DFT results

Calculations on P on Si's site next to a vacancy of O in α-quartz SiO2 [P3221] (charge +1) with r²SCAN yield a Bader charge of Si (one atom 1.8 Å from the defect's centre) of 3.04 e, a Bader charge of O (mean over 2 atoms 1.9 Å from the defect's centre) of -1.56 e, a Bader charge of O (one atom 2.0 Å from the defect's centre) of -1.58 e, a Bader charge of O (one atom 2.6 Å from the defect's centre) of -1.61 e, a Bader charge of O (one atom 2.7 Å from the defect's centre) of -1.60 e and a Bader charge of O (one atom 2.9 Å from the defect's centre) of -1.61 e.
Calculations on a surface Si atom (bonded to 3 Si, and to C of the adsorbate; 0.3 Å below the adsorbate-free surface's top heavy atom; one of 2 alike) beside intact adsorbed benzotriazole on bare Si(100) slab with p(2×2) dimer buckling (adsorbate coverage of 0.85 per nm²) with r2SCAN on r2SCAN+rVV10 geometries yield a Bader charge of Si (ground state) of 0.47 e, a Bader charge of Si (with the core hole, counting its charge) of -0.73 e and a range of the initial-state Si 2p3/2 shifts over the like atoms (highest less lowest) of 0.09 eV.
Calculations on a Si atom (in C3H8Si; bonded to 3 C, and to N of the surface) of reacted SiMe3Cl (split into C3H8Si (on N and Si), H (on N) and Cl (on Si)) on bare β-Si<sub>3</sub>N<sub>4</sub> (0001) surface (adsorbate coverage of 0.67 per nm²) with r2SCAN on r2SCAN+rVV10 geometries (remark: the surface is metastable, as it has a lower form; other products may be lower) yield a Bader charge of Si (ground state) of 2.84 e, a Bader charge of Si (with the core hole, counting its charge) of 2.03 e and an adsorbate's gain of Bader electrons with the core hole (which overstates the charge transfer) of 0.38.